crystal; space group; system; theory; remark; surface energy [J/m2]
Mo3B2; P4/mbm; (2 1 1) face; r2SCAN; -; 2.85
MgScCrS4; Imma; (001) surface; r2SCAN; -; 0.66
Sn2GaGd; Cmcm; (0 1 0) face; r2SCAN; -; 0.58
SnCuY3Se7; P63; (0001) face; r2SCAN; may be polar; 0.63
AgCd2InS4; Pmn21; (010) surface; r2SCAN+rVV10; -; 0.51
V3C; Cmcm; (0 2 1) face; r2SCAN; -; 2.81
H-lanthanum orthoborate; -; (0 0 1) face; r2SCAN; -; 0.67
Cr3AlMg2S8; R-3m; (01-12) face; r2SCAN; -; 0.75
pyrochlore neodymium zirconium oxide; -; (3 3 1) face; r2SCAN; -; 1.29
spinel cadmium aluminum oxide; -; (1 1 0) face; r2SCAN; -; 1.62
Nd2Al3Si; P6/mmm; (0001) surface; r2SCAN; -; 1.50
C2H7B7P2ICl; P21/c; (10-2) surface; r2SCAN; -; 0.03